Calculated properties

With LAK on r²SCAN geometries, we obtain for a Ga atom (bonded to 4 O; 3.33 Å from the defect) at an O vacancy (charge 0; the missing O was bonded to 1 In, 1 Ga and 1 Zn; nearest metals Ga at 1.5 Å, In at 1.9 Å, Zn at 2.2 Å, Ga at 3.3 Å and Ga at 3.4 Å) in amorphous InGaZnO4 of low density (4.75 g/cm³) (remark: such values missed their lab check; a learned potential made the glass) a ⁷¹Ga QCC (C_Q) of 15.2 MHz.